DFT results

## RhPt3Sn2 [Pmc21]
r2SCAN meta-GGA results
resistivity times mean free path along worst axis: 32.2 ×10⁻¹⁶ Ω m²

## K3FeTe2O9 [P-3m1]
HSE06 hybrid DFT results
calculated band gap: 0.61 eV